Q: What does DFT (LDA) give for tetragonal Mg2CaH6 (No. 123)?
A: The volume per atom is 11.2 Å^3/atom.

Task: estimate the MGGAC result for monoclinic CdLiNaO2 (No. 12).
Answer: calculated direct gap Eg,dir 1.693 eV

Q: What does r2SCAN+D3(BJ) give for HgNO2 (P21/c) (at 3 GPa)?
A: The a-axis lattice constant is 3.489 Å, the unit-cell edge length b is 10.47 Å, the unit-cell edge length c is 6.305 Å, the theoretical density is 7.343 g/cm3, the mean nearest-neighbour distance is 1.497 Å and the minimum first-shell distance around O is 1.223 Å.

Q: What does DFT-PBEsol give for MgAuSb (F-43m) (remark: without LO-TO splitting)?
A: The maximum zone-center phonon frequency (no LO-TO splitting) is 197 cm-1.

Q: What does DFT-r2SCAN give for monoclinic CdMgTe2 (No. 8)?
A: The calculated bandgap is 2.04 eV.

Task: estimate the r2SCAN+D3(BJ) result for foordite (Nb2SnO6).
Answer: lowest optical phonon frequency at Γ (imaginary shown as negative) 56.17 cm-1, mean clamped-ion dielectric constant 6.286 and long-wavelength index of refraction (isotropic average) 2.507

Task: estimate the rMS-RPBEl result for YHfTiIr2 (F222).
Answer: electronic DOS in a window of about ±0.4 eV centered on the Fermi energy 0.823 states/eV per atom and energy of mixing ΔE_mix (reference states: YTi2Ir2 and YHf2Ir2, both in space group I4/mmm) 16.45 meV/atom

Task: estimate the DFT-PBEsol result for SiGe3C4 (P-43m).
Answer: maximum zone-centre vibrational frequency of the computational cell 776.1 cm-1 and energy of mixing ΔE_mix (reference states: SiC and GeC, both in space group F-43m) 4.720 meV/atom

Task: estimate the MACE-MPA-0 (machine-learned potential) result for MgZn5S3Se3 (P3m1) (+1.2% biaxial strain in the (0001) plane).
Answer: strain-induced change in total energy 2.369 meV/atom and direction-averaged in-plane stress σip (positive for tension) 1.379 GPa

Experimentally, PbV3 (A15, Pm-3n) has a band gap of 0 eV (a metal, no gap).
Task: estimate the DFT-r2SCAN result for orthorhombic PbV3 (No. 63).
Answer: calculated bandgap 0.00 eV

Q: What does SevenNet-0 (machine-learned potential) give for rhombohedral ZrTiC (No. 166)?
A: The volume per atom is 15.5 Å^3/atom.

Task: estimate the DFT-r2SCAN result for tetragonal Pt3Ta (No. 123).
Answer: ρph(300 K) in the ab plane 8.954 micro-ohm cm, ρc (phonon-limited, 300 K) 32.14 micro-ohm cm, λe-ph 0.506 and conduction-electron mean free path at 300 K 6.489 nm

Task: estimate the DFT-PBEsol result for orthorhombic Nb2Ti (No. 63).
Answer: lowest optical phonon frequency at Γ (imaginary shown as negative) 78.73 cm-1

Task: estimate the DFT-PBEsol result for TaRh (P4/nmm).
Answer: compression modulus 238 GPa

Task: estimate the HSE06+BSE result for monoclinic TiMgF6 (No. 12).
Answer: exciton binding energy (lowest direct state) 3.614 eV, energy of the first bright exciton 4.597 eV and n(589 nm) with excitonic effects 1.571

Task: estimate the DFT-PBEsol result for MgCd2Se3 (Cmc21).
Answer: theoretical density 4.901 g/cm3, mean nearest-neighbour distance 2.590 Å, a-axis lattice constant 12.80 Å, unit-cell edge length b 7.392 Å, unit-cell edge length c 6.960 Å and average distance between Cd and its 4 nearest neighbours 2.634 Å